Ta4CoNi [No. 22]; PET-OMat-S (machine-learned potential); volume 15.6 Å³ per atom
TaRu [No. 74]; PBEsol; electronic DOS in a window of about ±0.2 eV centered on the Fermi energy 0.645 states/eV per atom; average Fermi velocity 4.150 10⁵ m/s
WOs2Ni [No. 123]; MACE-MPA-0 (machine-learned potential); lowest q = 0 optical phonon frequency ν_opt (minus sign if imaginary) 100.1 cm-1
SnPtTe4 [No. 74]; SG4; heat of formation -0.22 eV atom⁻¹
Y3Ge7 [No. 65], +3.6% biaxial strain in (001), no Poisson relaxation; r2SCAN; electronic DOS in a window of about ±0.2 eV centered on the Fermi energy 0.399 states/eV per atom; strain-induced change in total energy 27.06 meV atom⁻¹; average in-plane stress (σ_xx + σ_yy)/2 (tensile > 0) 5.494 GPa
Ge8Bi2AsP3 [Pm]; HSE06 (remark: doubtful: it includes the strain energy of another functional's geometry); heat of formation 0.25 eV atom⁻¹
YOH [No. 216], at the lattice parameters of LaOH; r2SCAN; calculated electronic band gap 3.77 eV [experiment: YOH (fcc): optical gap 3.6 eV (film, direct allowed transitions, approximate value)]
Co3PtN [No. 115]; r2SCAN (remark: not the ground state); calculated electronic band gap 0.00 eV
WMoSSe3 [No. 6], uniaxial strain ∥ [010]: +1.6%, transverse dimensions constant; r²SCAN+D3(BJ); calculated electronic band gap 0.95 eV
TaTiW2 [No. 225]; HSE06; heat of formation 0.04 eV atom⁻¹
CsPdO6Br [No. 149]; r2SCAN; Hill-averaged shear modulus G_H 25.49 GPa; E_Hill 66.88 GPa; elastic stiffness coefficient c11 156.1 GPa; elastic stiffness coefficient c12 70.90 GPa; elastic stiffness coefficient c13 19.95 GPa
Ba6Mo2N6O [No. 148]; PBEsol; lowest q = 0 optical phonon frequency ν_opt (minus sign if imaginary) 53.87 cm-1
HfZr4CN4 [No. 160], under uniaxial strain of +1% in the [1-100] direction; MACE-MPA-0 (machine-learned potential); strain-induced change in total energy 1.341 meV atom⁻¹; uniaxial stress (+ tensile, − compressive) 3.508 GPa
BiCsSe2 [No. 166]; PET-OMat-S (machine-learned potential); volume 35.0 Å³ per atom
BPH5Br [No. 36]; HSE06+BSE; median optical transition energy 7.691 eV
In4Ge4Te3S [No. 6]; PET-OMat-S+D3(BJ) (machine-learned potential); volume 29.8 Å³ per atom
Cd7S2Se2Te3 [No. 160]; Stillinger-Weber (force field) (remark: without LO-TO splitting); maximum zone-center phonon frequency (no LO-TO splitting) 347 cm-1
La6GeSb2 [No. 38]; r2SCAN; heat of formation -0.93 eV atom⁻¹
NbW2Se4Te2 [No. 156]; r2SCAN (remark: doubtful: it includes the strain energy of another functional's geometry); heat of formation -0.51 eV atom⁻¹
V5Ru2Fe [No. 139]; mBEEF (remark: doubtful: it includes the strain energy of another functional's geometry); heat of formation -0.31 eV atom⁻¹
Cu2GaAlTe2Se2 [No. 5]; PBEsol; m_e* 0.07 m₀
Rh2Cu3Pt3 [C222], on the lattice of Rh2Ir3Pt3; OFR2; electronic DOS in a window of about ±0.2 eV centered on the Fermi energy 1.328 states/eV per atom
TaNbNi2Si2 [No. 31]; HISS; electronic DOS in a window of about ±0.4 eV centered on the Fermi energy 0.359 states/eV per atom
Li2CoCrO4 [No. 12], under uniaxial strain of +0.5% in the [001] direction; WC; magnetization M 0.00 μB per atom